Computed values

With PBE, we obtain for the (100) surface of PbFCl-type zirconium oxysulfide (19.9 Å film) a computed bandgap energy of 1.09 eV.